compound & space group & case & method & remark & result & experiment \\
\hline
ZrTa5CN5 & P3m1 & - & LDA & doubtful: it includes the strain energy of another functional's geometry & formation energy -1.4 eV/atom & - \\
YNbO$_4$ & Cmmm & - & LDA & - & hole mass (harmonic mean over directions) 2.047 m_e & - \\
AgLi5AlSn & R3m & - & revPBE+D3(BJ) & - & density of states within about 0.2 eV of the Fermi level 0.311 states/eV per atom & - \\
PbSnH$_8$ & Amm2 & - & PET-OMAD-S (machine-learned potential) & doubtful: it includes the strain energy of another functional's geometry & formation energy 0.2 eV/atom & - \\
CoNi$_2$RuSi$_4$ & Pm & under 6 GPa & r²SCAN & - & volume 12 Å³/atom & - \\
HgZnBiBr & P3m1 & on the lattice of HgZnBiI & GGA-PBE & - & mean distance from the Br site to its 4 nearest neighbours 3.114 Å & - \\
Mo$_2$Cr$_2$CN$_3$ & P$\bar{3}$m1 & - & MACE-MPA-0 (machine-learned potential) & - & volume 9 Å³/atom & - \\
Ta$_2$V$_3$MoC$_6$ & P3m1 & - & PET-OMAD-S (machine-learned potential) & without LO-TO splitting & highest zone-center phonon 708 cm-1 & - \\
CPb$_3$ & P$\bar{4}$m2 & - & PET-MAD-S 1.6 (machine-learned potential) & - & shear modulus (Hill average) 4.39 GPa; Young's modulus (Hill average) 12.72 GPa; elastic constant C11 43.18 GPa; elastic constant C12 42.53 GPa; elastic constant C13 33.94 GPa; elastic constant C33 77.65 GPa & - \\
pyrite-type PtBi2 & Pa-3 & - & PET-MAD-S 1.6 (machine-learned potential) & - & lowest optical phonon at the zone centre (negative if imaginary) 41.54 cm⁻¹ & - \\
YScAlN$_3$ & C2/c & - & PET-MAD-S 1.6 (machine-learned potential) & - & shear modulus (Hill average) 128.7 GPa; Young's modulus (Hill average) 312.0 GPa; highest zone-centre vibration of the computed cell 685.9 cm⁻¹; energy relative to the Imm2 order 8.645 meV/atom; Poisson's ratio (Hill average) 0.212; longitudinal speed of sound in a polycrystal 8.549 km/s & - \\
ScZnTlC$_2$ & P$\bar{4}$m2 & - & RPBE & - & volume 18 Å³/atom & - \\
PbCdI4 & R-3m & - & PBE+D3(BJ) & - & elastic constant C13 8.58 GPa; elastic constant C33 20.77 GPa; elastic constant C44 5.62 GPa; Poisson's ratio (Hill average) 0.298 & - \\
β-quartz SiO$_2$ & - & (0001)-plane biaxial strain: +4.5%, cell clamped out of plane & GGA-PBEsol & doubtful & hole mass (harmonic mean over directions) 2.711 m_e & - \\
MgS & F-43m & - & GGA-PBEsol & - & calculated band gap 3.3 eV & - \\
MoReP$_2$Cl$_2$ & P$\bar{6}$m2 & under 3 GPa & LDA & - & calculated band gap 0.0 eV & - \\
In$_2$BAsSb$_2$ & P3m1 & - & HSE06 & - & calculated band gap 0.0 eV & - \\
YSc$_2$N$_3$ & P$\bar{3}$m1 & uniaxially strained by +2% along [0001] & PET-OMat-S+D3(BJ) (machine-learned potential) & - & energy relative to the unstrained cell 5.304 meV/atom; uniaxial stress, positive in tension 7.042 GPa & - \\
Mg$_6$As$_3$Bi & R$\bar{3}$m & (0001)-plane biaxial strain: +1.5%, cell clamped out of plane & PET-OMat-S (machine-learned potential) & - & energy relative to the unstrained cell 3.605 meV/atom; mean in-plane stress, positive in tension 1.455 GPa & - \\
Co$_6$ZrSiGe$_5$ & P6mm & - & LAK & doubtful: the average over energy may be far from the value at the Fermi level itself, and can even change the other way & density of states within about 0.4 eV of the Fermi level 0.516 states/eV per atom & - \\
BaSrNbTiO6 & P4mm & +2.4% biaxial strain in the (001) plane & GGA-PBE & - & density of states within about 0.2 eV of the Fermi level 0.218 states/eV per atom & - \\
BeLa$_2$Sb$_2$Te & P$\bar{6}$m2 & under 1.5 GPa & r2SCAN+SOC & - & electron effective mass 0.55 m_e & - \\
InAlPSb & P3m1 & (10$\bar{1}$0) plane strained biaxially by +1% & GGA-PBE & - & lattice constant c 7.207 Å; density 4.320 g/cm³; mean distance to the nearest neighbour 2.590 Å; shortest distance from P to its first shell of neighbours 2.527 Å; longest distance from P to its first shell of neighbours 2.599 Å; strain normal to the (10-10) plane -0.732 % & - \\
β-MoSi2 & P6222 & - & LDA & - & formation energy -0.6 eV/atom & MoSi2 (I4/mmm): formation enthalpy = -31 kcal/mol (298 K) \\